Calculated properties

Calculations on tetragonal La$_{2}$O$_{6}$VZn [P4/mmm] with DFT-HSE06 yield a largest local spin magnetic moment μ$_{spin}$ of 0.940 μ_B.
With PET-MAD-S 1.6 (machine-learned potential), we obtain for monoclinic Al$_{2}$As$_{6}$GaIn$_{5}$Sb$_{2}$ [Pm] a Debye characteristic temperature from elastic data of 252.8 K.
With DFT (LDA), we obtain for monoclinic Ca$_{2}$HfO$_{6}$Sn [C2/m] a cell volume per atom of 12.3 Å^3/atom.
Calculations on Ag2MgHgAs2S6 [P1] with DFT-r2SCAN yield an average electron effective mass of 0.53 m_e.
Calculations on Cu3Au-type PbPt$_{3}$ with DFT-r2SCAN yield a density of electronic states g(E) within roughly 0.2 eV on either side of the Fermi level of 0.259 states/eV per atom and an average Fermi velocity of 3.046 10⁵ m/s.
Calculations on CaF2-type nickel disilicide (ε_[110] = -0.75%, uniaxial) with MACE-MPA-0 (machine-learned potential) yield a lowest optical phonon frequency at Γ (imaginary shown as negative) of 261.3 cm⁻¹.
With PET-OMat-S (machine-learned potential), we obtain for PdNi3Si4 [Pm] a heat of formation of -0.47 eV/atom.
Calculations on a 2D form of MoS$_{2}$ (molybdenum(IV) sulfide) (+4.5% in-plane biaxial strain) with non-SCC DFTB+LJ (tight binding) yield a lowest optical phonon frequency at Γ (imaginary shown as negative) of 473.0 cm⁻¹.
Calculations on ordered K<sub>0.5</sub>Rb<sub>0.5</sub>BiF<sub>4</sub> [No. 10] with SevenNet-0+D3(BJ) (machine-learned potential) yield a K$_{0}$ of 46 GPa.
Calculations on cubic RbPbBr3 [Pm-3m] with DFT-PBE yield an arithmetic mean of the Voigt and Reuss shear moduli of 7.47 GPa, a Young's modulus (Voigt–Reuss–Hill average) of 19.78 GPa, a stiffness matrix element C11 of 43.67 GPa, a stiffness matrix element C12 of 6.30 GPa and a stiffness matrix element C44 of 3.59 GPa.
With PET-MAD-S 1.6+D3(BJ) (machine-learned potential), we obtain for monoclinic Ga$_{4}$Se$_{3}$Te [P2/m] (+4.5% equibiaxial strain in (001)) a cell volume per atom of 27.6 Å^3/atom.
With DFT (LDA), we obtain for monoclinic HfMoS$_{8}$V$_{2}$ [P2/m] a heat of formation of -1.02 eV/atom.
With DFT-r2SCAN, we obtain for NbTiMoN3 [Amm2] (-0.8% biaxial strain in the (001) plane) a maximum first-shell Nb–neighbour separation r$_{max}$ of 2.186 Å and an ε$_{zz}$ (z normal to the (001) plane) of 0.403 %.
Calculations on trigonal Ge$_{2}$SbScTe$_{5}$ [P3m1] (+2% equibiaxial strain in (0001)) with rev-vdW-DF2 yield a theoretical band gap of 0.34 eV.
With WC, we obtain for GaAl2N3 [P3m1] (remark: doubtful: it includes the strain energy of another functional's geometry) a heat of formation of -1.35 eV/atom.
Calculations on trigonal Al$_{5}$GaP$_{6}$ [P31m] (+1.6% equibiaxial strain in (0001)) with GFN1-xTB (tight binding) yield a total energy per atom referenced to zero strain of 4.910 meV per atom and an average in-plane stress (tensile positive) of 2.203 GPa.